DFT results

At the r2SCAN level, Cs3Eu4CdMo8O32 [P1] shows a bulk modulus of 38 GPa.
According to a search for surface states (r²SCAN+rVV10), AgIrS2 [R-3m] has a calculated energy range of the band gap covered by surface states of 0.24 eV, a calculated intrusion of filled surface bands into the bulk gap of 0.23 eV and a calculated extension of empty surface states into the gap from the conduction band edge of 0.01 eV.